According to DD-PBE0, an interstitial O2 molecule in amorphous In-Ga-Zn oxide (In:Ga:Zn = 1:3:2) (site next to a void, relaxing at q = 0 to triplet O2 with no O–metal bonds, Fermi level at the CBM, referenced to gas-phase O2) (remark: a learned potential made the glass; not checked against measurements, and a related check on crystals missed; without dispersion; one site in one model) has a formation energy (charge 0) of 1.16 eV, a formation energy (charge -1) of -0.39 eV and a formation energy (charge -2) of -1.77 eV.
At the rev-vdW-DF2 level, CH2OH adsorbed on Mo(110) with a precoverage of 4.5 N(CH3)2 nm⁻² (slab cell with a surface area of 1.12 nm²) (remark: this method missed its lab check on clean surfaces; the layer rearranges into a higher form than its reference, and a lower one may exist) shows a formation energy (against CH4(g), H2O(g) and H2(g)) of 1.15 eV and a change in adsorption energy from the clean surface (positive if weaker) of 0.67 eV.